Simulation summary

* MgMnN3Zn (Cc), spins ferromagnetic: optB88-vdW total magnetic moment per atom 0.32 μB/atom
* CNNbTa (P-6), +1.5% biaxial strain in the (11-20) plane: PW91 mean density of states in a window of roughly ±0.4 eV centred on E_F 0.362 states/eV per atom, strain energy per atom 8.226 meV atom⁻¹, mean biaxial stress (tension positive) 7.225 GPa
* Ce2Se6Zr (P-3m1): SevenNet-0 (machine-learned potential) (remark: doubtful: it relaxed to a cell whose proportions differ from the given one's by over 8%) compression modulus 57 GPa
* BiLaPdSb (P4/nmm), on the lattice of LaAgBiSb: MACE-MPA-0 (machine-learned potential) softest optical mode frequency at q = 0 (negative if unstable) 23.75 cm-1
* AlGaIn2O6 (R3): r2SCAN (remark: doubtful: it includes the strain energy of another functional's geometry) enthalpy of formation -2.25 eV/atom
* ZrHfSi2 (Pm): PBEsol volume 17.0 Å³ per atom
* As2Ga3P (P3m1), on the lattice of In3PAs2: PET-MAD-S 1.6+D3(BJ) (machine-learned potential) elastic stiffness coefficient c44 31.04 GPa, Poisson's ratio ν_H in the Hill approximation 0.042, longitudinal acoustic velocity (polycrystalline average) 4.161 km s⁻¹, S-wave velocity of the polycrystalline material 2.876 km s⁻¹, Debye characteristic temperature from elastic data 310.2 K
* GeSbScTe4 (R3m), +2% biaxial strain in the (0001) plane, other dimensions held: rVV10 strain energy per atom 6.750 meV atom⁻¹, mean biaxial stress (tension positive) 1.675 GPa
* Mn2Fe3Pt3 (Pmm2): PBEsol (remark: doubtful) enthalpy of formation -0.10 eV/atom
* ordered Mg0.5Zn0.5O (P3m1), at 5 GPa: PBE volume 11.9 Å³ per atom
* TaNbP2 (P-6): PBEsol enthalpy of formation -0.46 eV/atom
* B4In3N7 (Cm), at 2 GPa: PBE0 computed band gap 3.83 eV